Computed values

r2SCAN+rVV10 run on Pm-3m HfIr3(100) on Fm-3m PbSe(100) finished: shortest distance across = 2.50 Å, interface dipole = 0.742 eV
r2SCAN+rVV10 run on Bi(01-12) (R-3m) on CdSiAs2(110) (I-42d) finished: shortest distance across = 2.75 Å, interface dipole = -0.718 eV
r2SCAN+rVV10 run on LaRh2(110) (Fd-3m) on ZrGeTe4(010) (Cmc2_1) finished: shortest distance across = 2.50 Å, interface dipole = -0.502 eV
r2SCAN+rVV10 run on Fm-3m Al(111) on C2/c Nb2O5(100) finished: shortest distance across = 1.84 Å, interface dipole = -0.854 eV